How well do first-principles methods describe RbC8 (Fddd)?

Band gap: calculated: GGA-PBE 0.00 eV; r²SCAN 0.00 eV; RPBE 0.00 eV; LDA 0.00 eV; PBE+D3 0.00 eV; PBE+D3(BJ) 0.00 eV; r²SCAN+rVV10 0.00 eV; revPBE+D3(BJ) 0.00 eV; LAK 0.00 eV; SCAN 0.00 eV; revPBE 0.00 eV | measured: 0 eV (a metal, no gap)
Formation energy: calculated: revPBE+D3 0.005 eV/atom; GGA-PBEsol -0.061 eV/atom; LAK -0.05 eV/atom; PBE+D3 -0.023 eV/atom; GGA-PBE -0.153 eV/atom; HSE -0.034 eV/atom; LDA -0.077 eV/atom; vdW-DF2 -0.033 eV/atom; r²SCAN -0.059 eV/atom; r²SCAN+D4 -0.036 eV/atom; vdW-DF3-opt2 -0.048 eV/atom; PBE0 -0.032 eV/atom; BEEF-vdW -0.031 eV/atom; BLYP -0.021 eV/atom | measured: -11.6 kcal/mol, or -0.0559 eV/atom (formation enthalpy, 298 K); -47.8 kJ/mol, or -0.055 eV/atom (formation enthalpy)
Debye temperature: calculated: PBE0 763 K; GGA-PBEsol 354 K; optB86b-vdW 350 K; r²SCAN+D4 360 K; optB88-vdW 341 K; r²SCAN 354 K; HSE 758 K; revPBE 281 K; BEEF-vdW 279 K; MS2 326 K; LDA 384 K; LAK 356 K; PBE+D3 343 K; GGA-PBE 299 K | measured: 361.9 K (calorimetric, low-temperature calorimetry)